Within r2SCAN+rVV10, the reaction O-GaEt2* + O3 → O-GaEt(OOOEt)* (oxidant's insertion; following O-H* + GaEt3 → O-GaEt2* + C2H6; the grafted Ga is bonded to one O and one OH of the surface) on α-cristobalite SiO₂(101) surface with a single-silanol density of 4.9 nm⁻² (surface cell area 1.63 nm²) (remark: the saddle covers only a later part of the step) is found to have a TS distance between the Ga and O atoms that become bonded of 1.88 Å, a TS distance between the C and O atoms that become bonded of 2.89 Å, a TS bond length of the Ga–C bond that is cleaved of 2.79 Å and a lower limit of the transition-state imaginary frequency of 61 1/cm.